DFT results

| Formula | Space group | Case | Method | Remark | Result |
|---|---|---|---|---|---|
| BaAg2SnSe4 (0 0 1) | I222 | 8.6 Å slab | PBE | - | theoretical minimum direct band gap 0.979 eV |
| HfFeGe (10-10) | P-62m | 5.6 Å slab | LDA | doubtful: it includes the strain energy of another functional's geometry | γ_surf 2.91 J/m2 |
| Ta4NbC5 | - | (100) film, about 9 Å thick ({211} on the underlying cubic axes), with Ti for the outermost Ta | PBE | - | work function 3.98 eV |
| CuPt-ordered GaP0.5As0.5 | - | - | PBE | - | length of lattice vector a 3.977 Å; c-axis lattice parameter 19.50 Å |
| Bi3Sb3SeS2Te6 | - | free-standing 2D crystal | PBE | - | theoretical band-gap energy 0.88 eV |
| TiVWN3 | Amm2 | (010) surface, 5.7 Å film | PBE | - | average nearest-neighbor distance 2.023 Å; slab thickness d between the centres of the outermost atoms 4.320 Å; minimum nearest-neighbour distance 1.935 Å |
| Hg2ZnTe3 | C2 | Ag substituting for Hg, 1 in 8 | PBE | - | substitution energy 0.48 eV |
| MoTe2 | - | free-standing 2D crystal | PBEsol | - | ionisation energy 4.93 eV |
| GaZnInO4 | R3m | phosphorus incorporated on the oxygen sublattice (P_O) (next to 1 Ga and 3 In), substituted fraction x = 1/16 | PBEsol | doubtful | substitution energy 6.34 eV |
| CdAgZn2 | Fm-3m | - | PBE | - | electronic density of states near the Fermi level (within about 0.4 eV) 0.196 states/eV per atom |
| cubic ScN (0 0 1) | - | 13.5 Å slab | rev-vdW-DF2 | doubtful: it includes the strain energy of another functional's geometry | γ_surf 1.50 J/m2 |
| FeTeSe (1 0 0) | Pmn2_1 | 7.5 Å slab | PBE | doubtful | work function 4.82 eV |
| Mg4AsCl5 | P31m | tellurium incorporated on the chlorine sublattice (Te_Cl) (site 2 of 2), substituted fraction x = 1/15 | PBEsol | - | total spin moment per cell 0.999 Bohr magnetons; highest spin moment of any atom 0.420 Bohr magnetons |
| RbFe2As2 (1 0 1) | I4/mmm | 7.2 Å slab | PBEsol | - | electronic density of states near the Fermi level (within about 0.2 eV) 0.825 states/eV per atom; highest spin moment of any atom 2.158 Bohr magnetons |
| ordered TaS0.5Se1.5 | Pm | free-standing 2D crystal, 2-layer-thick film | rev-vdW-DF2 | - | theoretical band-gap energy 0.00 eV |
| Sc2SeTe2 | P-6m2 | (11-20) surface, 6.5 Å film | PBE | - | work function 4.13 eV |